r2SCAN+rVV10 predicts that HfCd7Sb16 (I222) has a net spin moment of 0.0 Bohr magnetons per atom.

r2SCANh gives TiSn7O16 (C2) an E_f of -2.0 eV atom⁻¹.

r²SCAN gives MnFeB (C2/m) a modulus of rigidity (G) of 135 GPa and a Young's modulus of 325 GPa.

HSE predicts that Sr3GeS4 (Pmn2_1) has a calculated band gap E_g of 2.8 eV.